DFT results

Compound	Space group	System	Method	Remark	Diffusion activation energy at constant vacancy concentration [eV]
NiAl (nickel monoaluminide)	Pm$\bar{3}$m, no. 221	gold diffusing by the vacancy mechanism, substitutional on the Ni site, paired with V_Ni	PBEsol on r2SCAN geometries	the same calculation in r2SCAN missed its lab check; an upper bound	2.54